Calculated properties

Formula, Space group, System, Theory, Lattice constant a [Å], Lattice constant c [Å], Mean distance from the doped site to its 4 nearest neighbours [Å], Change in volume per atom [%]
cadmium germanium nitride, "I-42d, no. 122", "Ag_Cd, with 25% silver", r²SCAN, 4.948, 8.484, 2.277, -0.493